Computed values

We ran HSE on SrSeO4 (P21/c) and found that its calculated least direct gap is 5.99 eV.
We ran r2SCAN+U+rVV10 on Cu5CdSi8O20(OH)4 (P-1) and found that its volume is 11 Å³/atom.
We ran r²SCAN on Y3Ag2In (P-3m1) and found that its net magnetic moment is 0.0 μB/atom.
When the (10-10) surface of WIr6 (P63/m) is calculated with r²SCAN, the work function is 5.0 eV.
We ran r²SCAN on a Ba2SrO3(150) slab (Immm) and found that its surface energy is 0.5 J/m2.
When Rb3Ho2I9 (P63/m) is calculated with DD-RSH-CAM (remark: 4f levels left out), the calculated band gap by DD-RSH-CAM is 5.69 eV.
When CuIn4Nb5O20 (P-1) is calculated with r²SCAN, the shear modulus is 69 GPa and the Young's modulus is 183 GPa.
We ran r²SCAN on ordered NiGe0.125Si0.875 (P-1) and found that its bulk modulus is 176 GPa.
We ran r²SCAN on Cu29Be3Ge4 (P31m) and found that its shear modulus is 46 GPa and its Young's modulus is 127 GPa.
We ran r²SCAN on PbHf24Si7O64 (P-42m) and found that its density is 9.27 g/cm³, its energy above competing phases is 68 meV/atom and its cohesive energy is 7.37 eV/atom.
When a Be11Al2Si11P24(110) slab (P1) is calculated with r²SCAN, the surface energy is 1.2 J/m2.
When GeNF (P-3m1) (scheme: MBD-FI, parts: layers) is calculated with the tool for HSE06 with many-body dispersion, the exfoliation energy in HSE06 without a dispersion term is -0.6 meV/Å².